An O atom (bonded to Mo) of intact adsorbed MoO2Cl2 on amorphous Ta2O5 with 4.7 OH per nm² (coverage 0.79 per nm²) was studied in HSE06 ΔSCF on r²SCAN+rVV10 geometries (remark: its lab check passed, but had no case like this; one small patch, and a learned potential made the glass; the surface is metastable, as it has a lower form), where its O 1s core-level binding energy (CLBE, from the surface's pre-adsorption vacuum level, aligned to one measured peak) equals 536.30 eV and its oxygen 1s core-electron binding energy shift (ΔCEBE) from the same level in the substrate equals 0.99 eV.

A surface O atom (bonded to 3 In, and to Xe of the adsorbate; 0.1 Å above the adsorbate-free surface's top heavy atom) beside reacted XeF2 (split into FXe (on O) and F (on In)) on In2O3(111) (bixbyite, clean surface) (coverage 0.56 per nm²) was studied in PBEsol ΔSCF on r²SCAN+rVV10 geometries (remark: its lab check passed, but had no case like this; other products may be lower), where its O 1s core-level binding energy (CLBE, from the surface's pre-adsorption vacuum level, aligned to one measured peak) equals 536.07 eV and its oxygen 1s core-electron binding energy shift (ΔCEBE) from the same level in the substrate equals 0.96 eV.

Within HSE06 ΔSCF on r²SCAN+rVV10 geometries, a surface O atom (bonded to H and 2 Al, and to In of the adsorbate; donating 2 H bonds to O; level with the adsorbate-free surface's top heavy atom; one of 3 alike) beside intact adsorbed InI3 on hydroxylated (0001) surface of α-Al2O3 with a bridging OH density of 15.3 nm⁻² (coverage 0.73 per nm²) (remark: its lab check passed, but had no case like this) is found to have an O 1s core-level binding energy (CLBE, from the surface's pre-adsorption vacuum level, aligned to one measured peak) of 535.74 eV and an oxygen 1s core-electron binding energy shift (ΔCEBE) from the same level in the substrate of 1.59 eV.

A surface O atom (bonded to H and Hf, and to Hf of the adsorbate; donating an H bond to O; 0.9 Å below the adsorbate-free surface's top heavy atom) beside the adsorbed product of the step O-H* + O-Hf(NEtMe)3* → (O)2Hf(NEtMe)2* + HNEtMe (earlier: Hf(NEtMe)4 binds at O-H and loses NEtMe as HNEtMe) on OH-terminated amorphous HfO2 (6.7 OH nm⁻²) (coverage 0.84 per nm²) was studied in PBEsol ΔSCF on r²SCAN+rVV10 geometries (remark: its lab check passed, but had no case like this; one small patch, and a learned potential made the glass; the product may have lower forms), where its O 1s core-level binding energy (CLBE, from the surface's pre-adsorption vacuum level, aligned to one measured peak) equals 536.21 eV and its oxygen 1s core-electron binding energy shift (ΔCEBE) from the same level in the substrate equals 1.70 eV.

A surface O atom (bonded to 2 Ti, and to Ta of the adsorbate; level with the adsorbate-free surface's top heavy atom; one of 2 alike) beside the adsorbed product of the step Ta(NMe2)5 → Ta(NMe2)4* + NMe2* on clean anatase TiO2(101) surface (coverage 0.86 per nm²) was studied in r²SCAN ΔSCF on r²SCAN+rVV10 geometries (remark: its lab check passed, but had no case like this; the product may have lower forms), where its O 1s core-level binding energy (CLBE, from the surface's pre-adsorption vacuum level, aligned to one measured peak) equals 535.80 eV, its oxygen 1s core-electron binding energy shift (ΔCEBE) from the same level in the substrate equals 0.22 eV, its initial-state part of BE(O 1s) − BE(substrate O 1s) equals 0.10 eV and its O 1s final-state shift vs. the substrate line equals 0.12 eV.

Within PBEsol ΔSCF on r²SCAN+rVV10 geometries, an O atom (bonded to 2 O) of intact adsorbed O3 on bare (110) face of In0.5Ga0.5As (coverage 0.69 per nm²) (remark: its lab check passed, but had no case like this; the alloy is an ordered stand-in; at best metastable, as a reacted form is lower; less sure, as electrons probably drifted into a level that the hole pulls down) is found to have an O 1s core-level binding energy (CLBE, from the surface's pre-adsorption vacuum level, aligned to one measured peak) of 538.12 eV.

Within PBEsol ΔSCF on r²SCAN+rVV10 geometries, a surface O atom (bonded to H and Si, and to Hf of the adsorbate; donating an H bond to O; level with the adsorbate-free surface's top heavy atom) beside the adsorbed product of the step O-HfCl3* + H → O-HfCl2* + HCl (earlier: HfCl4 binds at O-H and loses Cl as HCl) on α-cristobalite SiO2(101) with 4.9 single silanols per nm² (coverage 0.61 per nm²) (remark: its lab check passed, but had no case like this; the product may have lower forms) is found to have an O 1s core-level binding energy (CLBE, from the surface's pre-adsorption vacuum level, aligned to one measured peak) of 539.29 eV and an oxygen 1s core-electron binding energy shift (ΔCEBE) from the same level in the substrate of 1.35 eV.

Within r²SCAN ΔSCF on r²SCAN+rVV10 geometries, an O atom (bonded to C, and to Cu of the surface; accepting an H bond from O) of intact adsorbed hexafluoroacetylacetone (enol) on bare Cu(100) (coverage 0.99 per nm²) (remark: its lab check passed, but had no case like this) is found to have an O 1s BE (vs. E_F, one-point calibration to experiment) of 530.72 eV.

An O atom (in C2H3O; bonded to C, and to Pt of the surface) of reacted acetic acid (split into C2H3O (on O and Pt) and OH (on Pt)) on (111) surface of platinum with 25% of its fcc hollows occupied by oxygen in a 2×2 superstructure (coverage 0.94 per nm²) was studied in r²SCAN ΔSCF on r²SCAN+rVV10 geometries (remark: other products may be lower), where its O 1s BE (vs. E_F, one-point calibration to experiment) equals 530.83 eV.

An O atom (in C5H2F6O2; bonded to H and C; donating an H bond to O) of reacted hexafluoroacetylacetone (enol) (inserted into a surface Ge-Si bond) on (OH + H)/Si0.5Ge0.5(100) (Si–OH and Ge–H on each dimer, alternate sides of the row) (coverage 0.82 per nm²) was studied in HSE06 ΔSCF on r²SCAN+rVV10 geometries (remark: its lab check passed, but had no case like this; one random arrangement of the alloy; other products may be lower), where its O 1s core-level binding energy (CLBE, from the surface's pre-adsorption vacuum level, aligned to one measured peak) equals 537.79 eV.

An O atom (in CO; bonded to C) of reacted CO2 (split into O (on Al) and CO (on Al)) on clean Al(111) (coverage 0.91 per nm²) was studied in PBEsol ΔSCF on r²SCAN+rVV10 geometries (remark: its lab check passed, but had no case like this; other products may be lower), where its O 1s BE (vs. E_F, one-point calibration to experiment) equals 532.65 eV.

An O atom (bonded to H and C; donating an H bond to N) of intact adsorbed HCOOH on bare (10-10) face of GaN (coverage 1.01 per nm²) was studied in r²SCAN ΔSCF on r²SCAN+rVV10 geometries (remark: its lab check passed, but had no case like this; at best metastable, as a reacted form is lower), where its O 1s core-level binding energy (CLBE, from the surface's pre-adsorption vacuum level, aligned to one measured peak) equals 536.87 eV.